Compound; Symmetry; Method; Result
SrLa2Ga6(10-11); P6/mmm, no. 191; r²SCAN; surface energy 1.1 J/m2
Ag4Au4Sn; I4/mmm, no. 139; r2SCAN+rVV10; formation energy -0.1 eV/atom
CsLuZnTe3; Cmcm, no. 63; Boltzmann equation in r2SCAN+rVV10; "share of the lattice thermal conductivity that is tunnelling between modes at 300 K by the Boltzmann equation in r2SCAN 5.92 %; ratio of the best direction's lattice thermal conductivity to the worst's at 300 K by the Boltzmann equation in r2SCAN 4.03; lattice thermal conductivity in its worst direction at 300 K by the Boltzmann equation in r2SCAN 0.50 W/(m K); mean width of the phonons, as a share of their frequency, at 300 K by the Boltzmann equation in r2SCAN 2.06 %; mean lattice thermal conductivity at 300 K by the Boltzmann equation in r2SCAN 1.25 W/(m K)"
D022 TiAl3; I4/mmm; G₀W₀@r2SCAN; "lifetime of electrons at 2 eV by G0W0 7.1 fs; inelastic mean free path of electrons at 2 eV by G0W0 2.1 nm; inelastic mean free path of electrons at 5 eV by G0W0 1.2 nm; lifetime of holes at 2 eV by G0W0 5.3 fs; inelastic mean free path of holes at 2 eV by G0W0 4.2 nm"